{"formula": "Li2MgTa2O7", "sg": "P-1", "xc": "DFT-r2SCAN", "volume per atom [Å³ per atom]": 11.7}
{"formula": "Fr4Sb2S5", "sg": "C2, no. 5", "xc": "r2SCAN+rVV10", "volume per atom [Å³ per atom]": 40.0}